Simulation summary

hexagonal AuCaAs in P63mc
functional: r²SCAN
remark: doubtful
volume: 22.4 Å³ per atom

monoclinic InAgSO in P2/m
functional: PBE0
volume: 17.8 Å³ per atom

Lu2O2Se in P63/mmc
functional: HSE06
volume: 16.4 Å³ per atom

triclinic InLiCa10 in P-1
functional: r²SCAN
volume: 38.8 Å³ per atom

lithium niobate-type ZnGeO3
functional: PBEsol
volume: 9.6 Å³ per atom

triclinic Zr2HfS5Te in P1
functional: rev-vdW-DF2
volume: 24.1 Å³ per atom

BaLaVO4 in Cmcm
functional: PBEsol
volume: 13.8 Å³ per atom

Mg3Sc4Rh in P4/mmm
functional: PBEsol
volume: 21.1 Å³ per atom

Zn4SeTeS2 in Cm
functional: PET-OMat-S (machine-learned potential)
volume: 23.3 Å³ per atom

tetragonal Hg2Cd2MgS5 in I-4m2
functional: PBEsol
volume: 24.5 Å³ per atom

tetragonal AlInCu2Te4 in I-4
functional: HSE06
volume: 29.1 Å³ per atom

monoclinic AsSBr in P21/m
functional: r²SCAN+D3(BJ)
volume: 25.5 Å³ per atom

orthorhombic Pt6Pd2Rh in Immm
functional: r²SCAN+SOC
volume: 15.0 Å³ per atom

cubic Ag3Ga in Pm-3m
functional: PBEsol
volume: 16.4 Å³ per atom

rhombohedral GaFe6 in R-3m
functional: r²SCAN
volume: 11.9 Å³ per atom

monoclinic SnZrSe4 in P21/m
functional: r²SCAN+D3(BJ)
volume: 26.1 Å³ per atom